Calculated properties

In2Sc3GaN6 [Pm] | DFT-HSE06 | mean distance between the indium site and the 6 closest atoms 2.301 angstrom